PBE run on ScTiCN (R3m, No. 160), (11-20) facet, 4.7 Å thick finished: computed Eg = 0.0 eV
MACE-MPA-0 (machine-learned potential) run on InAlS2O (C2, No. 5) finished: K0 = 69 GPa
vdW-DF-C09 run on ordered Ge1.5SnSi0.5N4 (Pm, No. 6) (remark: doubtful) finished: mh* (harmonic average over directions) = 1.618 m_e
PBE0 run on InGaZnO4 (R3m), Hg substituting for Ga, 1 in 4 finished: computed HOMO-LUMO energy gap ΔEHL = 1.722 eV, largest on-site spin moment = 0.284 μB